Computed values

TASK gives O interstitial near the amorphous ZrO$_2$/amorphous Al$_2$O$_3$ interface (3.2 Å into the amorphous ZrO2 from interface 2, bonded to 2 O at charge +2, bonded to 3 Zr at charge -2) (remark: one site in one model; shallow levels aren't counted; its depth differs with its charge) a stable charge state q at E$_F$ = E$_V$ (amorphous ZrO$_2$) of 2 e and a stable charge q with the Fermi energy at the amorphous ZrO$_2$ conduction-band edge of -2 e.